Simulation summary

formula & space group & case & theory & remark & result \\
\hline
(1 0 0)-oriented Ag$_{2}$Zn$_{8}$Ga surface & C2/m, No. 12 & 20.1-Å-thick slab & HSE12 & doubtful & DOS within ~0.2 eV of E$_{F}$ 0.220 states/eV per atom \\
Sc$_{3}$Ir$_{2}$Co & P$\bar{3}$m1, No. 164 & - & PBEsol+DMFT & - & max. long-lived d moment (PM state) 0.452 Bohr magnetons; largest instantaneous d-shell magnetic moment 1.473 Bohr magnetons \\